orthorhombic InAu3Sb2 (space group #63) (+2% strain along the [100] axis, no transverse cell relaxation) was studied in SCAN, where its D(E) averaged from about 0.4 eV below to about 0.4 eV above EF equals 0.349 states/eV per atom, its E_strained − E_unstrained equals 2.481 meV/atom and its uniaxial stress (+ tensile, − compressive) equals 1.977 GPa.
Within PBEsol+SOC, Ba6NiMn (space group P-31c) (remark: not the ground state) is found to have a D(E) averaged from about 0.4 eV below to about 0.4 eV above EF of 1.291 states/eV per atom, a maximum site-projected spin moment of 3.822 μ_B and a maximum magnitude of the site-projected orbital moment of 0.018 μ_B.
Within r2SCAN meta-GGA, AgCuSnTe3 (space group P21/m) (+1.6% uniaxial strain along [100]) is found to have a D(E) averaged from about 0.4 eV below to about 0.4 eV above EF of 0.461 states/eV per atom, an E_strained − E_unstrained of 0.888 meV/atom and a uniaxial stress (+ tensile, − compressive) of 0.713 GPa.
Within HSE06 hybrid DFT, MnCo4Te6 (space group R-3) (-1% biaxial strain in the (0001) plane) (remark: not the ground state) is found to have a D(E) averaged from about 0.4 eV below to about 0.4 eV above EF of 0.311 states/eV per atom, a spin polarisation near the Fermi level of 50.83 % and a maximum site-projected spin moment of 4.224 μ_B.
Within r2SCAN+rVV10, orthorhombic Sn3Ag3Y3SrBa2 (space group #44) ((100) plane strained biaxially by +2%) is found to have a D(E) averaged from about 0.4 eV below to about 0.4 eV above EF of 0.516 states/eV per atom, an E_strained − E_unstrained of 4.781 meV/atom and a half-trace of the in-plane stress tensor (compression negative) of 1.310 GPa.
orthorhombic NiCoTa4 (space group #66) was studied in r2SCAN meta-GGA, where its D(E) averaged from about 0.4 eV below to about 0.4 eV above EF equals 0.845 states/eV per atom and its ΔE relative to the Cmme configuration equals -3.049 meV/atom.
HfZrVTe6 (space group Cm) (spins ferromagnetic) was studied in r2SCAN+D3(BJ), where its D(E) averaged from about 0.4 eV below to about 0.4 eV above EF equals 0.429 states/eV per atom, its spin polarisation near the Fermi level equals 50.73 % and its maximum site-projected spin moment equals 1.943 μ_B.
tetragonal FeWTa2 (space group #123) (without spin polarization) was studied in HISS, where its D(E) averaged from about 0.4 eV below to about 0.4 eV above EF equals 0.244 states/eV per atom.
hexagonal ZnCuRhY3Mg3 (space group #189) was studied in DFT-LDA, where its D(E) averaged from about 0.4 eV below to about 0.4 eV above EF equals 0.751 states/eV per atom.
Within DFT-LDA, MoAl5 (space group R-3c) is found to have a D(E) averaged from about 0.4 eV below to about 0.4 eV above EF of 0.274 states/eV per atom.
Within r2SCAN meta-GGA, trigonal Ni12Zr2Si7 (space group #147) (biaxially strained by -3.6% in the (11-20) plane, cell otherwise fixed) is found to have a D(E) averaged from about 0.4 eV below to about 0.4 eV above EF of 0.453 states/eV per atom, an E_strained − E_unstrained of 47.40 meV/atom and a half-trace of the in-plane stress tensor (compression negative) of -18.82 GPa.
Within HISS, NpAlGa (space group P6/mmm) is found to have a D(E) averaged from about 0.4 eV below to about 0.4 eV above EF of 0.499 states/eV per atom, a spin polarisation near the Fermi level of 18.67 % and a maximum site-projected spin moment of 3.780 μ_B.
Within DFT (PBEsol), orthorhombic PdGe2 (space group #64) (uniaxial [001] strain of +4.5%) is found to have a D(E) averaged from about 0.4 eV below to about 0.4 eV above EF of 0.367 states/eV per atom, an E_strained − E_unstrained of 12.83 meV/atom and a uniaxial stress (+ tensile, − compressive) of 5.130 GPa.
monoclinic Bi3La6PS2 (space group #12) was studied in r2SCAN+SOC, where its D(E) averaged from about 0.4 eV below to about 0.4 eV above EF equals 0.398 states/eV per atom.
orthorhombic Cr2Te2BrI (space group #25) (antiferromagnetic order between adjacent (010) planes) was studied in DFT-LDA, where its D(E) averaged from about 0.4 eV below to about 0.4 eV above EF equals 0.365 states/eV per atom and its maximum site-projected spin moment equals 2.848 μ_B.
Within DFT (PBEsol), monoclinic La4GeP2Se (space group #10) is found to have a D(E) averaged from about 0.4 eV below to about 0.4 eV above EF of 0.347 states/eV per atom.
Within HSE12s, MnPd8 (space group I4/mmm) (no spin) is found to have a D(E) averaged from about 0.4 eV below to about 0.4 eV above EF of 0.710 states/eV per atom.
Within DFT-LDA, rhombohedral InAuO2 (space group #166) is found to have a D(E) averaged from about 0.4 eV below to about 0.4 eV above EF of 0.185 states/eV per atom.
Ir2Pd2CoNi3Si4 (space group Amm2) was studied in DFT (PBEsol), where its D(E) averaged from about 0.4 eV below to about 0.4 eV above EF equals 0.554 states/eV per atom and its ΔE relative to the Fmm2 configuration equals 4.136 meV/atom.
orthorhombic Ag3ZnCd6Sr (space group #38) (at 4 GPa) was studied in r2SCAN+D3(BJ)-ATM, where its D(E) averaged from about 0.4 eV below to about 0.4 eV above EF equals 0.367 states/eV per atom.
cubic In4Pt4Co4Zr3Hf (space group #215) was studied in PBEsol+SOC, where its D(E) averaged from about 0.4 eV below to about 0.4 eV above EF equals 0.680 states/eV per atom, its maximum site-projected spin moment equals 1.239 μ_B and its maximum magnitude of the site-projected orbital moment equals 0.065 μ_B.
orthorhombic Al8Ni2Nb (space group #71) (biaxially strained by +4.5% in the (100) plane, cell otherwise fixed) was studied in r2SCAN meta-GGA (remark: doubtful: the average over energy may be far from the value at the Fermi level itself, and can even change the other way), where its D(E) averaged from about 0.4 eV below to about 0.4 eV above EF equals 0.306 states/eV per atom.
Within LAK, TiTa3Si2C6 (space group P3m1) is found to have a D(E) averaged from about 0.4 eV below to about 0.4 eV above EF of 0.223 states/eV per atom.
monoclinic Zr4MoHfN6 (space group #6) (uniaxial [001] strain of +2.4%) was studied in r2SCAN+rVV10, where its D(E) averaged from about 0.4 eV below to about 0.4 eV above EF equals 0.314 states/eV per atom, its E_strained − E_unstrained equals 6.584 meV/atom and its uniaxial stress (+ tensile, − compressive) equals 7.656 GPa.
orthorhombic Ir7Ni2Fe2Mn (space group #35) was studied in r2SCAN meta-GGA, where its D(E) averaged from about 0.4 eV below to about 0.4 eV above EF equals 0.941 states/eV per atom, its spin polarisation near the Fermi level equals 2.58 % and its maximum site-projected spin moment equals 3.286 μ_B.
Within r2SCAN+D3(BJ)-ATM, monoclinic Ru3Mg2O8 (space group #12) is found to have a D(E) averaged from about 0.4 eV below to about 0.4 eV above EF of 0.315 states/eV per atom, a spin polarisation near the Fermi level of -67.72 % and a maximum site-projected spin moment of 1.272 μ_B.
Within r2SCAN meta-GGA, orthorhombic SnCo3Y3 (space group #63) is found to have a D(E) averaged from about 0.4 eV below to about 0.4 eV above EF of 0.855 states/eV per atom, a spin polarisation near the Fermi level of -33.38 %, a shear modulus (VRH average) of 31.05 GPa, an isotropic Young's modulus in the Voigt–Reuss–Hill (VRH) scheme of 82.25 GPa, a ν_VRH of 0.325 and a longitudinal wave speed cL in a polycrystal of 4.269 km/s.
trigonal AgPdV2S4 (space group #149) was studied in r2SCAN meta-GGA, where its D(E) averaged from about 0.4 eV below to about 0.4 eV above EF equals 0.505 states/eV per atom.
Within r2SCAN meta-GGA, monoclinic SnReTeS2Se (space group #8) (biaxially strained by +3% in the (010) plane, cell otherwise fixed) is found to have a D(E) averaged from about 0.4 eV below to about 0.4 eV above EF of 0.375 states/eV per atom, an E_strained − E_unstrained of 9.448 meV/atom and a half-trace of the in-plane stress tensor (compression negative) of 1.822 GPa.
Within DFT-LDA, monoclinic CuIn4O7 (space group #12) (at 4 GPa) is found to have a D(E) averaged from about 0.4 eV below to about 0.4 eV above EF of 0.079 states/eV per atom.
mu-Nb6Co7 (space group R-3m) (at 20 GPa) was studied in vdW-DF2, where its D(E) averaged from about 0.4 eV below to about 0.4 eV above EF equals 1.203 states/eV per atom, its spin polarisation near the Fermi level equals -0.53 % and its maximum site-projected spin moment equals 0.205 μ_B.
Within r2SCAN meta-GGA, orthorhombic Al3Ga3N5P (space group #25) is found to have a D(E) averaged from about 0.4 eV below to about 0.4 eV above EF of 0.030 states/eV per atom.